DFT results

Ag, (111) in-plane biaxial strain of -1.5% by r2SCAN (remark: doubtful: the k-mesh, or the interpolation on it, may be too coarse) -> lattice constant a 4.080 Å, density 10.55 g/cm³, longest distance from Ag to its first shell of neighbours 2.911 Å, strain normal to the (111) plane 1.203 %; vs lab value: unstrained Ag (Fm-3m): density 10.49 g/cm³ (at STP); unstrained Ag (fcc, Fm-3m): a = 4.086 Å (298 K)
Ag2HgSiS2Se2 in C2 by r2SCAN -> lattice constant a 12.98 Å, lattice constant b 5.691 Å, lattice constant c 5.731 Å, density 5.792 g/cm³, mean distance to the nearest neighbour 2.329 Å, β of the conventional cell 115.5 °
RbAu2PSe4 in I222, +0.75% biaxial strain in the (001) plane by HSE06 -> lattice constant a 6.485 Å, lattice constant b 8.590 Å, lattice constant c 8.964 Å, density 5.495 g/cm³, mean distance to the nearest neighbour 2.464 Å, shortest distance from Se to its first shell of neighbours 2.235 Å
rhombohedral Nb₃Ru₄In in R3̄m, no. 166, (0001) in-plane biaxial strain of +1.5% by r2SCAN -> lattice constant a 4.539 Å, lattice constant c 21.71 Å, density 10.26 g/cm³, mean distance to the nearest neighbour 2.661 Å, shortest distance from Nb to its first shell of neighbours 2.626 Å, longest distance from Nb to its first shell of neighbours 3.203 Å